DFT results

vdW-DF3-opt2 predicts that a neutral C vacancy in NbAlC (space group P4/nmm) (48-atom cell, from the pure elements) (remark: doubtful: it includes the strain energy of another functional's geometry) has a defect formation enthalpy ΔHf of 0.34 eV.
PET-OMAD-S (machine-learned potential) gives tetragonal Nb1 Ta1 W2 (space group P4/mmm, tetragonal) an elastic stiffness c44 of 59.92 GPa, a Poisson's ratio (Voigt–Reuss–Hill average) of 0.376, a polycrystalline P-wave velocity of 4.355 km/s, a transverse sound velocity vt of the polycrystalline aggregate of 1.941 km/s and a Debye characteristic temperature from elastic data of 256.0 K.
r²SCAN predicts that a neutral palladium vacancy (VPd) (site 3 of 4) in tetragonal Mg1 Pd9 Ti2 (space group P4/mmm, tetragonal) (simulation box of 48 atoms) has an average nearest-neighbor outward relaxation at the defect site of -0.059 angstrom and a largest displacement of a host atom of 0.089 angstrom.
HSE06 gives a 2D sheet of monoclinic F2 Ni1 S6 (space group C2/m, monoclinic) (1-layer-thick film) (remark: not the ground state) a magnetization M of 0.22 μB per atom.
PBEsol predicts that tetragonal Al1 Co3 Ga2 (space group P4/mmm, tetragonal) has an average DOS within approximately ±0.2 eV of the Fermi level of 0.629 states/eV per atom, a G_VRH of 92.22 GPa, a Hill-averaged Young's modulus of 239.7 GPa, an elastic stiffness c11 of 268.1 GPa, an elastic stiffness c12 of 167.8 GPa and an elastic stiffness c13 of 161.5 GPa.
HSE06 predicts that orthorhombic Cd4 S1 Se3 (space group Amm2, orthorhombic) has an E_mix (ref. CdSe and CdS, both P42/mnm) of 4.299 meV per atom.
HSE06+D3(BJ) gives a 2D sheet of trigonal I2 La2 Pb1 (space group P-3m1, trigonal) (thickness of 2 layers) an effective mass of electrons of 0.25 m_0.
HSE06 gives a neutral O vacancy (next to 2 Ga and 1 Ta) in Ga2TaSbO8 (space group Cmmm) (24-atom cell) a calculated largest gap near EF of 2.815 eV and a calculated HOMO-LUMO energy gap ΔEHL of 0.000 eV.
HSEsol+SOC predicts that the (100) stannite Cu2HgGeTe4 surface (12.3 Å thick layer) has an electron affinity of 4.63 eV.
MACE-MPA-0 (machine-learned potential) gives a 2D sheet of rhombohedral Mn3 Rh1 Te8 (space group R-3m, rhombohedral) (1-layer-thick film) (remark: doubtful: it includes the strain energy of another functional's geometry) an E_f of -0.29 eV per atom.
AM05 gives rhombohedral As1 I1 Pb2 (space group R3m, rhombohedral) an average DOS within approximately ±0.4 eV of the Fermi level of 0.100 states/eV per atom.
PBEsol predicts that Ti substituting for Zr (next to 1 B and 5 N) in Zr5BN4 (space group I4/m) (1 in 15) has an average DOS within approximately ±0.4 eV of the Fermi level of 0.291 states/eV per atom.
PET-MAD-S 1.6 (machine-learned potential) predicts that tetragonal In2 Mg1 Rh3 (space group P4/mmm, tetragonal) has an E_f of -0.55 eV per atom.
HSE06 predicts that titanium on the zirconium site (TiZr) (site 2 of 2) in hexagonal Ca1 N4 Zr3 (space group P63/mmc, hexagonal) (1 out of 18) has an average DOS within approximately ±0.4 eV of the Fermi level of 0.192 states/eV per atom.
HSE06 predicts that a slab model of the (110) surface of Hf3 Pd2 Ru1 (around 9 Å in thickness) has a calculated bandgap energy of 0.00 eV.
vdW-DF2 gives the (101) tetragonal Ga1 Ge1 Nb4 surface (space group P4/mcc, tetragonal) (6.0 Å thick layer) an average DOS within approximately ±0.2 eV of the Fermi level of 0.889 states/eV per atom.